PBE0 run on MoSSe (P-6m2), -2% (0001) biaxial strain finished: theoretical Eg^dir = 2.285 eV
PBEsol run on ordered Al0.4Ga0.6P (I-4m2) finished: theoretical Eg^dir = 1.450 eV
PBEsol run on Ca2TiSnO6 (I4/m) (remark: doubtful: it includes the strain energy of another functional's geometry) finished: formation energy from the elements = -2.74 eV atom⁻¹
PBE run on intermetallic CoFe (Cmmm) finished: magnetic moment = 2.12 Bohr magnetons per atom; vs measured: CoFe (Pm-3m): saturation moment per atom = 2.5 μB (0 K)